DFT results

interstitial H near the interface of amorphous Al2O3 on SnO(001), 5.3 Å into SnO off interface 2, relaxed to 1 O bond(s) at charge +1 and to 2 Sn bond(s) at charge -1 / HSE06+D3(BJ) (remark: one site in one model; a metastable level; this method missed its lab check) / 0/-1 CTL relative to the SnO VBM: 0.23 eV / (0/-1) charge transition level below the CBM of SnO: 0.01 eV / (0/-1) charge transition level above the VBM of amorphous Al$_{2}$O$_{3}$: 3.47 eV / E$_{C}$ − E$_{t}$ (0/-1, a-Al$_{2}$O$_{3}$): 1.97 eV